Formula	Case	Theory	Remark	Vacuum level relative to the Fermi level [eV]	Work function shift with respect to the unmodified surface [eV]
Rh(111) + 8.0 N/nm² (adsorbed on the bare surface)	surface unit cell of 0.75 nm²	RPBE//r²SCAN+rVV10	r2SCAN+rVV10 missed its lab check on level shifts; r2SCAN+rVV10's magnetism here may be an artefact	5.77	0.78